| Crystal | Space group | Case | Method | Remark | Result |
|---|---|---|---|---|---|
| hydroxylated m-HfO2(-111) termination (per nm²: 2.3 terminal OH, 2.3 μ-OH, 2.3 H2O) | - | surface Hf atom (bonded to 8 O; 2.2 Å below the adsorbate-free surface's top heavy atom) beside reacted XeF2 (split into Xe (with no bond to the surface) and 2 × F (on Hf)), at a coverage of 0.76/nm² | PBEsol ΔSCF on r2SCAN+rVV10 geometries | its lab check passed, but had no case like this; other products may be lower; less sure for a transition metal in a compound | ΔEB(Hf 4f7/2) relative to the substrate line 0.09 eV |
| rhodium monosilicide | Pnma, orthorhombic | cobalt diffusing by the vacancy mechanism, Rh-substitutional, in a pair with V_Rh, axes chosen so that c > a > b, rich limits at Δμi = 0 or zero vacancy formation energy, whichever is reached first, without other compounds | r²SCAN | this method missed its lab check; an upper bound; diffusion in real samples may be far faster | diffusion activation energy at the equilibrium vacancy concentration under Rh-rich conditions 5.54 eV; diffusion activation energy at the equilibrium vacancy concentration under Si-rich conditions 3.85 eV |
| a-GaZnO (Ga:Zn = 1:1) | - | H atom (neighbours Zn at 1.58 Å (which has 3 O), Zn at 1.78 Å (4 O); nearest O at 2.64 and 2.94 Å) at an O vacancy holding one H (charge +1; as H on metal; the missing O was bonded to 1 Ga and 2 Zn; nearest metals Zn at 1.6 Å, Zn at 1.9 Å, Ga at 2.8 Å, Ga at 3.2 Å and Ga at 3.4 Å) | r²SCAN | such values missed their lab check, which had only other elements; a learned potential made the glass; includes a lasting rearrangement of the glass | C_Q (e²qQ/h) of ²H 0.060 MHz; quadrupolar asymmetry parameter ηQ 0.53 |
| cubic diamond (carbon) | - | Cd(C), net magnetization 3 μB (q = +1), 2 μB (q = 0) | HISS | this method missed its lab check | trap level Et − Ev (0/+) 1.93 eV; donor ionization energy (0/+) 4.09 eV |
| the reaction BCl2* → BCl* + Cl* on Rh(100) | - | - | RPBE//rev-vdW-DF2 | not checked against measurements | ΔE of reaction with adsorbates at infinite separation -1.15 eV |
| Si(100)-(2×1), with one Br on each dimer atom | - | one impact of a neutral 5 eV F atom, incident along the normal, aimed at a point 0.1 Å from the highest Si atom, on a line that passes 0.77 Å from Br 2.1 Å above the top and 0.10 Å from Si at the top, slab at 0 K | r2SCAN molecular dynamics | one trajectory, not a mean | largest depth attained by F along the inward normal from the uppermost host atom (negative above it) -3.18 Å; closest-approach distance r_min of the projectile to any bromine atom 1.49 Å; closest-approach distance r_min of the projectile to any silicon atom 3.25 Å; maximum Si recoil energy in the slab 0.09 eV; maximum Br recoil energy in the slab 1.97 eV |
| Al(acac)(CH3)2 adspecies on the (110) surface of Al/Ru-terminated RuAl | - | acac: acetylacetonate | RPBE//rev-vdW-DF2 | the same calculation in rev-vdW-DF2 missed its lab check | chemisorption or physisorption energy (negative if bound) 0.05 eV; ΔE_form (ref. Al(s), CH4(g), H2O(g), H2(g)) 5.84 eV |
| gas-phase electron-impact dissociative ionization of Mo(CO)4·py to neutral Mo(CO)4 + pyridine⁺, with 2 electrons outgoing | - | py: pyridine | r2SCAN-D4//ωB97X-D3(BJ) | not checked against measurements | Eth (thermochemical, 0 K) 10.31 eV |
| amorphous Si3N4 with NH2 and NH surface densities of 4.3 and 4.3 nm⁻² | - | etch step (*N)2SiF2 + HCl(g) → (*N)SiClF2 + *NH (HCl breaking the Si-N back bond; once the site has reacted with 1 HF), Si site with initial bond lengths Si-F 1.59, 1.61 Å and Si-N 1.73, 1.75 Å, breaking the 1.73 Å bond, 1.16 nm² cell | RPBE//r2SCAN+rVV10 | r2SCAN+rVV10 missed its lab check on barriers; a higher saddle may lie on the way; a proton is already shared or passed in the adsorbed state; its edge-sharing tetrahedra may be unusually reactive; one patch of a glass that a learned potential made; one site of one small amorphous model; the surface is metastable, as it has a lower form | activation energy Ea with respect to the adsorbed reactant state 1.81 eV |
| (101)-oriented alpha-cristobalite SiO2 with 4.9 Q3 Si-OH surface sites per nm² | - | loss peak (mostly the O-H stretch of OH bonded to B) in the infrared difference spectrum (after less before, reacting groups only, field normal to the surface, 20 cm-1 line width) of the step B-O-H* + Hf(NMe2)4 → B-O-Hf(NMe2)3* + HNMe2 (earlier: BCl3 binds at O-H and loses Cl as HCl, then H2O replaces the grafted group's Cl with OH, releasing HCl (twice)), lateral cell size 1.6 nm² | r2SCAN+rVV10 | not checked against measurements; the product may have lower forms | IR int. loss (normalized per cell, height-matched single line) 25 km/mol |
| EtOH adsorbed on bare tetragonal W2N(001), of the β-Mo2N type | - | molecular adsorbate, areal density 0.68 nm⁻² | r2SCAN+rVV10 | the surface is metastable, as it has a lower form | shortest bond length between an O atom of the adsorbate and an W atom of the surface 2.20 Å; largest Δr(C–O) upon adsorption 0.029 Å |
| complex of one nitrogen vacancy and 2 hydrogen atoms near the interface of Si3N4 on Si(001) | - | depth in a-Si3N4 = 0.3 Å, relative to interface 1 | HSE | one site in one model; the passivant doesn't stay bonded at the defect | net spin moment, q = +2 1 μ_B; Hirshfeld spin moment of the Si atom carrying the most spin, charge state +2 0.46 μ_B |
| Co | Fm-3m | adsorbed atomic O on the (111) surface, unreconstructed, with the B step (close-packed, with a triangular microfacet), on the vicinal (332) surface with terraces 11.3 Å wide, one O per 7.3 Å of step | GGA-PBEsol | the same calculation in r2SCAN+rVV10 missed its lab check | step binding energy (most stable step site vs. most stable terrace site, positive if the step is favored) 0.23 eV; shift in step-edge energy per unit length for terrace-to-step transfer of oxygen -31 meV/Å; log10 enrichment factor of the preferred step site over the preferred terrace site from dilute-limit Boltzmann statistics at 25 °C 3.8; log10 enrichment factor of the preferred step site over the preferred terrace site from dilute-limit Boltzmann statistics at 200 °C 2.4; log10 enrichment factor of the preferred step site over the preferred terrace site from dilute-limit Boltzmann statistics at 400 °C 1.7 |
| an O vacancy near the interface of orthorhombic HfO2(100) on amorphous SiO2 | - | 0.4 Å into the orthorhombic HfO2 from interface 2, at a site bonded to 2 Hf | r²SCAN | one site in one model; shallow levels aren't counted | most stable charge state for EF at the valence band maximum of orthorhombic HfO2 2 e; lowest-formation-energy charge state at the CBM of orthorhombic HfO2 -2 e |
| intermediate of the InCl2(H2O)-OIn(OH)2(H2O) + F⁻ reaction (In–O cleavage, aqueous, In2O3 cluster model) | - | 3 further explicit waters, etchant at 1 mol/L, a path on which the metal first binds the new group; at this point: with the bond whole and a new group other than water on the metal | ωB97M-V/SMD//B3LYP-D4 | - | WBI of the In–O bond to the leaving group 0.35; charge of the central In in Knizia's intrinsic atomic orbital scheme 1.34 e; net atomic charge of the leaving O from IAO population analysis -0.91 e; bond order (Wiberg) of the new In–F linkage 0.35 |
| Zn in place of one Si atom 5.0 Å below the Ni/Si-terminated NiSi(010) surface | - | axes b < a < c | rev-vdW-DF2 | this method missed its lab check on pure metals | substitutional formation energy E_form (Zn supplied by solid zinc, Si removed to solid silicon) 0.70 eV |
| substitutional aluminum (Al_Ga) with additional hydrogen near the a-Al2O3/a-InGaZnO4 heterointerface | - | depth in a-InGaZnO4 = 2.6 Å, relative to interface 2 | HSE | one site in one model; not checked against measurements | Eb(H) at EF = EV of a-InGaZnO4 (vs. free H atom, Eb > 0 means bound) 5.75 eV; Eb(H) at EF = midgap of a-InGaZnO4 (vs. free H atom, Eb > 0 means bound) 4.44 eV; H binding energy with EF at the conduction band edge of a-InGaZnO4 (free-atom reference, positive = bound) 3.13 eV |
| amorphous In-Zn oxide (In:Zn = 1:1) | - | O atom (bonded to 3 In; to 4 In without the defect; 3.91 Å from the defect) at an O vacancy holding two H (charge +2; as one H on metal and a hydroxyl; the missing O was bonded to 2 In and 2 Zn; nearest metals Zn at 1.9 Å, In at 2.1 Å, Zn at 2.6 Å, In at 3.0 Å and In at 3.6 Å) | r²SCAN | such values missed their lab check; a learned potential made the glass | C_Q(¹⁷O) 4.41 MHz; quadrupolar asymmetry parameter ηQ 0.60 |
| monoclinic zirconium(IV) oxide | P2_1/c, monoclinic | Y(Zr)–H(i) pair, charge 0, atom: O with 1 H at 0.98 Å, 2 Zr at 2.17 to 2.27 Å, 1 Y at 2.27 Å and 1 O at 2.58 Å, 1.0 Å from the defect | PBEsol ΔSCF on r2SCAN geometries | such values missed their lab check | O 1s XPS chemical shift vs. the equivalent site in the defect-free crystal 1.91 eV; O 1s binding energy minus its site-averaged value in the defect-free lattice 1.69 eV |
| hydroxylated rutile-phase SnO2(110) with 4.7 on-top OH and 4.7 bridging OH per square nanometre | - | surface O atom (bonded to 2 Sn, and to Ga of the adsorbate; 0.7 Å below the adsorbate-free surface's top heavy atom) beside the adsorbed product of the step O-H* + GaMe3 → O-GaMe2* + CH4, at a coverage of 0.78/nm² | HSE06 ΔSCF on r2SCAN+rVV10 geometries | its lab check passed, but had no case like this; the product may have lower forms | O 1s binding energy (referenced to the vacuum level of the adsorbate-free surface, calibrated to one measured line) 536.04 eV; ΔEB(O 1s) relative to the substrate line 0.00 eV |
| (Ba, Zr) co-substituted perovskite SrTiO3 (1 Ba on Sr sites and 1 Zr on Ti sites per 8 formula units) | - | one quasi-random cell, stress-free, space group R3, pseudocubic axes a ≤ b ≤ c | DFT-LDA | not checked against measurements; omits the quantum motion that keeps real SrTiO3 non-polar; includes local shifts around the defects | average polar displacement of Ti along a 0.061 Å; site-averaged Ti polar displacement δb 0.061 Å; c component of the average Ti polar displacement 0.061 Å |
| H12Si108 model of a-Si:H with 10% H | - | reaction Si-Si + CH3OH → Si-OCH3 + H-Si of one molecule with one Si-Si bond, at one 2.43 Å bond picked for a low product, with the attacked Si bonded to 4 Si, and the leaving Si to 4 Si at angles of 62°, 91° and 119° to the bond | PBE0-D3(BJ) on r2SCAN+rVV10 geometries | barely checked against measurements; a learned potential made the glass; other bonds change too; probably about 0.2 eV too low, to judge by coupled cluster on molecules; next to no barrier is left with zero-point energy; a higher saddle may lie on the way | reaction barrier measured from the molecule's most stable state beside the bond 0.18 eV |
| the reaction Al(N(CH3)2)3* → Al(N(CH3)2)2* + N(CH3)2* on Al-terminated D023-ZrAl3(110) | - | - | optB88-vdW//rev-vdW-DF2 | this method puts whole depositions too far uphill | ΔE of reaction with adsorbates at infinite separation -0.65 eV |
| zinc-blende ZnS | - | Cr(Zn) | r²SCAN | - | number of singly occupied orbitals in the +2 charge state 2; number of singly occupied orbitals in the +1 charge state 3; number of singly occupied orbitals in the 0 charge state 4; number of singly occupied orbitals in the -1 charge state 5; Cr local moment for q = +2 (PAW sphere) 2.15 μ_B; Cr local moment for q = +1 (PAW sphere) 2.73 μ_B |